Computed values

We ran HSE on KGaTe₂ (I4/mcm) and found that its density is 4.598 g/cm^3, its avg. NN distance rNN is 2.867 Å, its a is 8.661 Å, its unit-cell parameter c is 7.011 Å and its average Te-site bond length (2 nearest neighbors) is 2.655 Å. When BaNbB4 (Cmmm) is calculated with r²SCAN, the density is 6.345 g/cm^3, the avg. NN distance rNN is 2.136 Å and the mean Ba–neighbor distance (12 nearest neighbors) is 3.114 Å. We ran r²SCAN on TaCu₂Ga₃ (P4/mmm) and found that its density is 9.937 g/cm^3, its avg. NN distance rNN is 2.662 Å, its a is 2.743 Å, its unit-cell parameter c is 11.49 Å and its average distance from the Ga site to its first coordination shell is 2.823 Å. When WCo (Pmma) is calculated with GGA-PBEsol, the density is 15.88 g/cm^3, the avg. NN distance rNN is 2.570 Å, the a is 4.244 Å, the cell length b is 2.637 Å, the unit-cell parameter c is 4.537 Å and the average Co-site bond length (12 nearest neighbors) is 2.613 Å. When Cu₂HgSiS₂Se₂ (Fmm2) is calculated with r²SCAN, the density is 5.756 g/cm^3, the avg. NN distance rNN is 2.282 Å, the a is 7.919 Å, the cell length b is 7.961 Å, the unit-cell parameter c is 10.57 Å and the average Si-site bond length (4 nearest neighbors) is 2.225 Å. We ran r²SCAN on In₂Ga₂Se₃S (Pm) and found that its density is 4.371 g/cm^3, its avg. NN distance rNN is 2.452 Å, its a is 6.894 Å, its cell length b is 3.839 Å, its unit-cell parameter c is 9.687 Å and its cell angle beta (conventional cell) is 109.0 deg. When SrScRu₂Ge₂ (P4mm) is calculated with r²SCAN, the density is 6.267 g/cm^3, the avg. NN distance rNN is 2.649 Å, the a is 4.254 Å, the unit-cell parameter c is 7.027 Å and the average Sc-site bond length (9 nearest neighbors) is 2.885 Å. We ran r2SCAN+D3(BJ) on Y₄TeSe₃At₄ (Cm) and found that its density is 6.011 g/cm^3 and its cell angle beta (conventional cell) is 96.56 deg. When CrCoSe2 (P-31m) is calculated with GGA-PBEsol (remark: doubtful), the density is 7.064 g/cm^3, the avg. NN distance rNN is 2.510 Å, the a is 6.378 Å, the unit-cell parameter c is 5.383 Å and the average Co-site bond length (6 nearest neighbors) is 2.512 Å. When SrY₃Si₄ (Cm) is calculated with r²SCAN, the density is 4.219 g/cm^3, the avg. NN distance rNN is 2.736 Å, the a is 8.783 Å, the cell length b is 7.764 Å, the unit-cell parameter c is 5.816 Å and the cell angle beta (conventional cell) is 112.1 deg. We ran r²SCAN on Ta2Au3 (P4/nmm) and found that its density is 18.19 g/cm^3, its avg. NN distance rNN is 2.829 Å, its a is 3.431 Å, its unit-cell parameter c is 14.78 Å and its average Ta-site bond length (10 nearest neighbors) is 2.868 Å. We ran r²SCAN on La₂SeSHF (P3m1) (m/n superlattice, m = 1, n = 1) and found that its density is 5.729 g/cm^3, its avg. NN distance rNN is 2.629 Å, its a is 4.155 Å, its unit-cell parameter c is 7.924 Å, its mean Se–neighbor distance (12 nearest neighbors) is 3.158 Å and its mean S–neighbor distance (12 nearest neighbors) is 3.066 Å. We ran r²SCAN on Mo₄Al (I4/m) and found that its density is 8.847 g/cm^3, its avg. NN distance rNN is 2.663 Å, its a is 6.981 Å, its unit-cell parameter c is 3.164 Å and its average Al-site bond length (14 nearest neighbors) is 2.904 Å. We ran r²SCAN on ScIn₂GaN₄ (C2/m) and found that its density is 7.196 g/cm^3, its avg. NN distance rNN is 2.214 Å, its a is 10.58 Å, its cell length b is 3.197 Å, its unit-cell parameter c is 5.544 Å and its cell angle beta (conventional cell) is 99.73 deg. When Mo3Cu (P2/m) is calculated with r²SCAN, the density is 9.857 g/cm^3, the avg. NN distance rNN is 2.615 Å, the a is 2.615 Å, the cell length b is 4.416 Å, the unit-cell parameter c is 5.197 Å and the cell angle beta (conventional cell) is 99.58 deg. We ran r²SCAN on HfCdZn (P4/nmm) and found that its density is 10.38 g/cm^3, its avg. NN distance rNN is 2.874 Å, its a is 3.074 Å, its unit-cell parameter c is 12.06 Å and its average Cd-site bond length (14 nearest neighbors) is 3.140 Å.